Q: What does RPBE//rev-vdW-DF2 give for MoO(CH₂CHCH₂) adsorbed on O-precovered Mo(110) with 10.7 O atoms per nm² (in-plane cell area 1.12 nm²) (remark: the same calculation in rev-vdW-DF2 missed its lab check on clean surfaces; the layer rearranges into a higher form than its reference, and a lower one may exist; the layer has a lower arrangement that the search missed)?
A: The formation energy ΔEf with respect to solid molybdenum and gaseous CH₄, H₂O and H₂ is 3.66 eV and the change in E_ads with respect to the pristine surface (positive = less strongly bound) is 1.65 eV.

Q: What does DD-PBE0 give for interstitial O in amorphous InGaZnO₄ (cooling rate of 270 × 10¹² K/s) (peroxo site (q = 0 geometry), O(1)–Zn 1.91/1.98 Å, O(2)–Ga 1.91 Å, O(2)–Zn 2.16 Å, EF = E_CBM, vs. ½O₂) (remark: a learned potential made the glass; not checked against measurements, and a related check on crystals missed; one site in one model)?
A: The defect formation energy E^f[X^q] for q = 0 is 0.59 eV and the defect formation energy E^f[X^q] for q = -2 is -2.36 eV.

Task: estimate the r2SCAN+rVV10//rev-vdW-DF2 result for adsorbed cyclo-CH(O)CH₂CH₂CHCHCH₂CH₂CH on the (211) surface of rhodium (remark: the same calculation in rev-vdW-DF2 missed its lab check; the slab's lower magnetic state isn't used).
Answer: ΔE_form with H₂O, CH₄ and H₂ gases as the energy reference 6.90 eV

Task: estimate the optB88-vdW//rev-vdW-DF2 result for CH3NHC adsorbed on Ru(0001) (remark: the same calculation in rev-vdW-DF2 missed its lab check).
Answer: ΔE_form with CH₄, NH₃ and H₂ gases as the energy reference 1.21 eV